DFT results

Compound & Symmetry & Case & Functional & Remark & Result \\
\hline
rhombohedral Hf3N8TiZr4 & R-3m & selenium at the nitrogen position (SeN) (next to 3 Hf and 3 Zr), 1 in 16 & r2SCAN+SOC & - & density of states within about 0.4 eV of the Fermi energy 0.342 states/eV per atom \\
CaZnSi & P63/mmc & Ni substituting for Zn, 1 in 8 & hybrid DFT (HSE06) & doubtful & substitution energy E_sub 0.31 eV \\
TaPdNiTe3 & P21/m & sheet, 1 layer & rVV10 & - & E_form -0.21 eV/atom \\
Pt6Ag5 & C2/m & (100) surface, 14.7 Å film & DFT (r2SCAN) & - & density of states within about 0.2 eV of the Fermi energy 0.738 states/eV per atom \\
orthorhombic Al2Ni(100) slab & Immm & 7.8 Å film & vdW-DF-cx & - & E_vac − EF 4.39 eV \\
orthorhombic CrF8Mn2Sr(100) slab & Cmmm & 7.0 Å film & DFT (PBEsol) & not the ground state & electron affinity χ 3.35 eV \\
orthorhombic Au4Pd3 & Immm & - & MS0 & - & density of states within about 0.2 eV of the Fermi energy 0.641 states/eV per atom \\
M-type gadolinium tantalate & - & phosphorus at the oxygen position (PO) (3-fold site), 1 in 16 & DFT (PBEsol) & - & length of lattice vector a 7.054 Å; b 11.23 Å; lattice parameter c 5.130 Å; average distance from the impurity site to its closest neighbour 2.418 Å; change in average atomic volume 3.723 % \\
SrAuAg & P-6m2 & (11-20) surface, 11.8 Å film & hybrid DFT (HSE06) & doubtful: it includes the strain energy of another functional's geometry & specific surface energy 0.68 J m⁻² \\
hexagonal AlIn2La6(10-10) slab & P-62m & 7.3 Å film & DFT (r2SCAN) & - & density of states within about 0.2 eV of the Fermi energy 1.429 states/eV per atom \\
monoclinic ordered CdS0.2Te0.8(010) slab & Cm & 6.8 Å film & DFT (LDA) & - & E_vac − E_VBM 5.57 eV \\
monoclinic Cu4LaO8Sc2Y & C2/m & - & DFT (r2SCAN) & doubtful & harmonic mean of the directional hole effective masses 3.305 m_e \\
monoclinic S5SeZn6 & Pm & - & HISS & - & calculated largest energy gap near the Fermi level 3.436 eV; calculated HOMO-LUMO energy gap ΔEHL 3.436 eV \\
tetragonal AuNb2Ru2 & P4/mbm & platinum at the gold position (PtAu), 1 in 6 & DFT (r2SCAN) & - & length of lattice vector a 7.335 Å; lattice parameter c 3.050 Å; mean dopant-site bond length (CN = 14) 3.007 Å; change in average atomic volume -0.411 % \\
AuAsTe & P-1 & neutral Ar interstitial, 30-atom cell, from the pure elements & hybrid DFT (HSE06) & doubtful: it includes the strain energy of another functional's geometry & E_form 3.23 eV \\
Na2AgCl3 & I4/mmm & - & AM05 & - & K0 28 GPa \\